DFT results

- SrCoS2O8 (No. 12): PBEsol ΔE_f -1.75 eV per atom